An In atom (neighbours O at 2.10, 2.13, 2.14 and 2.19 Å; H at 1.83 Å; nearest metal Zn at 2.99 Å; 1.83 Å from the defect) at an O vacancy holding two H (charge +2; as one H on metal and a hydroxyl; the missing O was bonded to 2 In and 2 Zn; nearest metals In at 1.9 Å, In at 2.1 Å, Zn at 2.4 Å, Zn at 3.1 Å and Ga at 3.6 Å) in InGaZnO₄ (amorphous, low density, 5.53 g/cm³) was studied in LAK ΔSCF on r2SCAN geometries (remark: not checked against measurements; a learned potential made the glass; without the cell's charged background, about 0.2 eV higher per unit of positive charge), where its core-level In 3d binding-energy shift (relative to its element's mean in the defect-free film) equals 0.76 eV.